Calculated properties

α-cristobalite SiO2(101) terminated by 4.9 non-geminal single silanol groups per nm², reaction Hf-O-H* + ZrCl4 → Hf-O-ZrCl3* + HCl (next cycle's ligand exchange; following O-H* + HfCl4 → O-HfCl3* + HCl and then O-HfCl3* + H2O → O-HfCl2(OH)* + HCl and then O-HfCl2(OH)* + H2O → O-HfCl(OH)2* + HCl and then O-HfCl(OH)2* + H2O → O-Hf(OH)3* + HCl; the grafted Hf is bonded to one O and one OH of the surface), 1.63 nm² cell
functional: HSE06-D3(BJ)//r2SCAN+rVV10
remark: not checked against measurements
E_ads of the unreacted molecule (negative = bound): -1.96 eV

Ge(100)-(2×1), with one OH and one H on each dimer, and every OH on the same side of the row, reaction O-H* + MgCp2 → O-Mg(C5H5)* + CpH (first ligand exchange), 1.28 nm² cell
functional: ωB97M-V//r2SCAN+rVV10
remark: not checked against measurements
E_ads of the unreacted molecule (negative = bound): -1.15 eV
net reaction energy including product desorption, from separated reactants to separated products: -0.61 eV
overall reaction energy at the best site found, separated reactants to separated products: -0.74 eV
product-complex energy relative to the separated reactants (products adsorbed, not yet desorbed): -1.00 eV
energy required to desorb the gaseous product: 0.39 eV

Si(111), with one Cl on each top Si atom, etch step (*Si)3SiCl + H2O(g) → (*Si)3Si(OH) + HCl(g) (H2O replacing Cl), 1.15 nm² cell
functional: RPBE//r2SCAN+rVV10
remark: not checked against measurements
adsorption energy ΔE_ads of the unreacted species (more negative = more strongly bound): 0.05 eV
reaction energy ΔEr (free reactants → free products): 0.02 eV
adsorbed product complex energy with respect to the isolated reactants: 0.00 eV
E_des of the gaseous product: 0.02 eV